First-principles data

Q: What does r2SCAN give for TaGe2 (tantalum digermanide) [P6222]?
A: The average on-site IFC (Ta) is 206 N/m and the average on-site IFC (Ge) is 150 N/m.